Computed values

Calculations on gaseous Ni(OMe)⁺ (triplet, cation of: methoxonickel) with ωB97X-D3(BJ) yield a Hirshfeld charge on Ni of 0.86 e, a charge on the MeO ligand from Hirshfeld population analysis of 0.14 e, a Hirshfeld ρs(Ni) of 1.38 and a Hirshfeld spin population on the methoxy ligand of 0.62. Calculations on In replacing Zn in wurtzite zinc(II) oxide with r²SCAN yield a Bader charge of the In atom in charge state +1 of 1.84 e.